Cd2SeO (P-4m2) / r2SCAN+D3(BJ) / average electron effective mass: 0.07 m_0
cubic Mg4Au8Al3Si (Pm-3m) / SevenNet-l3i5 (machine-learned potential) / formation enthalpy: -0.4 eV/atom
monoclinic KTlO (C2/m), +0.8% uniaxial strain along [100] / PBEsol / m_h* (harmonic average over directions): 1.496 m_0
triclinic C6H12Se2 (P-1), at 1.5 GPa / r2SCAN+D3(BJ)-ATM / calculated bandgap: 1.8 eV
rhombohedral MgZn6Se5Te2 (R3m) / BEEF-vdW / calculated bandgap: 0.4 eV
orthorhombic Ta3N5 (Cmcm), +6.75% shear strain between [001] and [010] / r2SCAN / average distance from each atom to its closest neighbor: 1.989 Å / shortest center-to-vertex distance in the Ta coordination polyhedron: 1.943 Å / d_max from Ta to its first coordination shell: 2.306 Å
TaPdTe4 (Cm) / BEEF-vdW (remark: doubtful: it includes the strain energy of another functional's geometry) / formation enthalpy: -0.2 eV/atom
orthorhombic Ni2Zn (Immm) / LDA / formation enthalpy: -0.2 eV/atom